At the r2SCAN level, In4HgS3 (space group No. 13) shows an atomic volume of 23.7 Å3/atom.

According to rev-vdW-DF2, BiSb3S3Te3 (space group No. 6) has a formation energy from the elements of -0.23 eV per atom.